At the r2SCAN level, As2 Pd1 Ti2 in P63/mmc shows a density of 6.94 g/cm³. According to r2SCAN, TiNb2Pt in Ama2 has an electrons per atom (filled shells, Ti 3d) of 2.8, a band centre from the Fermi level (filled shells, Ti 3d) of -1.68 eV, an electrons per atom (filled shells, Nb 4d) of 4.3, a band centre from the Fermi level (filled shells, Nb 4d) of -2.21 eV, an electrons per atom (filled shells, Pt 5d) of 8.7 and a band centre from the Fermi level (filled shells, Pt 5d) of -4.38 eV. At the HSE06 level, andradite (Ca3Fe2Si3O12) shows a theoretical band gap of 3.9 eV. At the r2SCAN level, C2 La4 N5 in C2/m shows a mean Bader charge (La) of 1.73 e, a mean Bader charge (C) of 0.50 e and a mean Bader charge (N) of -1.59 e. According to r2SCAN+U, NaMn2H2Si3BO11 in P-1 has an elastic constant (C24) of -3.0 GPa, an elastic constant (C25) of -2.9 GPa, an elastic constant (C26) of -4.7 GPa, an elastic constant (C34) of -13.5 GPa, an elastic constant (C35) of -9.3 GPa and an elastic constant (C36) of 4.8 GPa. At the r2SCAN level, Au1 Co2 Zr3 in P4/mmm shows a shear modulus of 50.5 GPa, a Young's modulus of 135 GPa, a Poisson ratio of 0.34, a density of 9.22 g/cm³, a hydrostatic bulk modulus of 136 GPa and a universal anisotropy index of 0.07. At the r2SCAN+U level, AlCrF6 in P-31c shows a hole mass (in the ab plane) of 30 m_e. According to r2SCAN, Ag1 Al1 Ba1 in C2/m (remark: metallic, and in good metals electrons carry most of the heat) has a bulk over shear modulus of 2.42, a longitudinal sound speed of 3.31 km/s, a transverse sound speed of 1.71 km/s, a mean sound speed of 1.92 km/s, a Debye temperature of 185 K and a minimum lattice thermal conductivity of 0.39 W/(m K). At the r2SCAN level, Cu5 Lu3 S8 Tl2 in Cm shows an electrons per atom (filled shells, Tl 6s) of 1.9, a band centre from the valence band top (filled shells, Tl 6s) of -4.98 eV, an electrons per atom (filled shells, Tl 6p) of 1.0, an electrons per atom (filled shells, Lu 5d) of 2.0, an electrons per atom (filled shells, Lu 4f) of 14 and a band centre from the valence band top (filled shells, Lu 4f) of -4.93 eV. At the r2SCAN level, Ag1 Au3 Ba2 Ge4 in P-4m2 shows a unscreened plasma energy of free electrons of 4.58 eV, a least unscreened plasma energy over polarisations of 3.27 eV, a lowest plasmon of 11.86 eV, a plasmonic quality −ε1/ε2 at 633 nm of 0.32, a sunlight absorbed by an opaque piece of 41 % and a daylight through a 10 nm film of 40 %. At the r2SCAN+rVV10 level, Ag2TaF8 in C2/m shows a sizes of spin moments (with spin-orbit coupling, Ag) of 0.31 μB and a net spin moment (with spin-orbit coupling) of 0.97 μB per formula unit. At the r2SCAN level, Mg3NiPd12 in P4/mmm shows a states at the Fermi level per eV per atom of its element (Ni 3d) of 1.61 and a states at the Fermi level per eV per atom of its element (Pd 4d) of 1.02. According to r2SCAN, Ga2 Ir2 La1 Mg1 in P-3m1 has a volume of 19 Å³ per atom. At the r2SCAN level, Ca8 Ge1 Sn2 in C2/m shows a volume of 32 Å³ per atom. According to r2SCAN+rVV10, TlMnGeSe3 in P21/m has an electrons per atom (filled shells, Tl 6s) of 1.9, a band centre from the Fermi level (filled shells, Tl 6s) of -5.27 eV, an electrons per atom (filled shells, Tl 6p) of 1.0, an electrons per atom (filled shells, Mn 3d) of 5.3, a band centre from the Fermi level (filled shells, Mn 3d) of -3.43 eV and an electrons per atom (filled shells, Ge 4s) of 1.5. At the r2SCAN level, Al7 Pd4 Y3 in C2/m shows a mean Bader charge (Y) of 1.68 e, a mean Bader charge (Pd) of -2.82 e and a mean Bader charge (Al) of 0.90 e.